DFT results

Q: What does r2SCAN+rVV10 give for a neutral Be atom on Ga's site in clean GaP(110) (1.25 nm² cell) (remark: this method missed its lab check)?
A: The ΔE_seg from layer 6 to the surface layer, negative when the atom prefers the surface layer is -0.08 eV, the segregation energy from the 6th to the 2nd atomic layer, negative if favorable is 0.06 eV, the E(layer 3) − E(layer 6) is -0.04 eV and the segregation energy from the sixth to the fourth atomic layer, negative if favourable is -0.03 eV.

Task: estimate the r2SCAN+rVV10 result for a neutral Te atom on Si's site in Si(110) surface covered with adsorbed chlorine (1.25 nm² surface cell) (remark: this method missed its lab check; includes the strain of a crowded layer).
Answer: ΔE_seg from layer 6 to the surface layer, negative when the atom prefers the surface layer -1.23 eV, segregation energy from the 6th to the 2nd atomic layer, negative if favorable -0.24 eV, E(layer 3) − E(layer 6) 0.00 eV, segregation energy from the sixth to the fourth atomic layer, negative if favourable -0.05 eV and segregation energy, sixth atomic layer to topmost atomic layer, Cl on the receiving site released to the gas as ½ Cl₂ (negative if segregation is favoured) -0.15 eV

Task: estimate the RPBE//r2SCAN+rVV10 result for a neutral N atom on P's site in clean GaP(110) (1.25 nm² cell) (remark: r2SCAN+rVV10 missed its lab check).
Answer: ΔE_seg from layer 6 to the surface layer, negative when the atom prefers the surface layer -0.14 eV, segregation energy from the 6th to the 2nd atomic layer, negative if favorable -0.24 eV, E(layer 3) − E(layer 6) 0.09 eV and segregation energy from the sixth to the fourth atomic layer, negative if favourable -0.03 eV

Task: estimate the HSE06-D3(BJ)//r2SCAN+rVV10 result for a neutral O atom on As's site in clean (110) face of InAs (1.57 nm² surface cell) (remark: r2SCAN+rVV10 missed its lab check).
Answer: ΔE_seg from layer 6 to the surface layer, negative when the atom prefers the surface layer -0.84 eV, segregation energy from the 6th to the 2nd atomic layer, negative if favorable -0.25 eV, E(layer 3) − E(layer 6) 0.06 eV and segregation energy from the sixth to the fourth atomic layer, negative if favourable -0.05 eV

Task: estimate the rev-vdW-DF2//r2SCAN+rVV10 result for a neutral Si atom on In's site in clean (110) face of InP (1.47 nm² surface cell) (remark: r2SCAN+rVV10 missed its lab check; may include the trapping of the dopant's carrier).
Answer: ΔE_seg from layer 6 to the surface layer, negative when the atom prefers the surface layer -0.47 eV, segregation energy from the 6th to the 2nd atomic layer, negative if favorable -0.48 eV, E(layer 3) − E(layer 6) -0.31 eV and segregation energy from the sixth to the fourth atomic layer, negative if favourable -0.05 eV

Task: estimate the rev-vdW-DF2//r2SCAN+rVV10 result for a neutral Si atom on Sb's site in clean (110) face of AlSb (1.61 nm² surface cell) (remark: r2SCAN+rVV10 missed its lab check).
Answer: ΔE_seg from layer 6 to the surface layer, negative when the atom prefers the surface layer 0.31 eV, segregation energy from the 6th to the 2nd atomic layer, negative if favorable 0.00 eV, E(layer 3) − E(layer 6) 0.06 eV and segregation energy from the sixth to the fourth atomic layer, negative if favourable -0.01 eV

Q: What does r2SCAN+rVV10 give for a neutral Al atom on Ga's site in clean (110) face of GaSb (1.58 nm² surface cell) (remark: this method missed its lab check)?
A: The ΔE_seg from layer 6 to the surface layer, negative when the atom prefers the surface layer is 0.15 eV, the segregation energy from the 6th to the 2nd atomic layer, negative if favorable is -0.03 eV, the E(layer 3) − E(layer 6) is 0.01 eV and the segregation energy from the sixth to the fourth atomic layer, negative if favourable is 0.00 eV.

Task: estimate the r2SCAN+rVV10 result for a neutral Bi atom on As's site in clean (110) face of AlAs (1.36 nm² surface cell) (remark: this method missed its lab check).
Answer: ΔE_seg from layer 6 to the surface layer, negative when the atom prefers the surface layer -0.87 eV, segregation energy from the 6th to the 2nd atomic layer, negative if favorable -0.13 eV, E(layer 3) − E(layer 6) -0.14 eV and segregation energy from the sixth to the fourth atomic layer, negative if favourable -0.03 eV

Task: estimate the r2SCAN+rVV10 result for a neutral Te atom on P's site in clean (110) face of GaP (1.25 nm² surface cell) (remark: this method missed its lab check; may include the trapping of the dopant's carrier).
Answer: ΔE_seg from layer 6 to the surface layer, negative when the atom prefers the surface layer -1.43 eV, segregation energy from the 6th to the 2nd atomic layer, negative if favorable -0.44 eV, E(layer 3) − E(layer 6) -0.43 eV and segregation energy from the sixth to the fourth atomic layer, negative if favourable -0.23 eV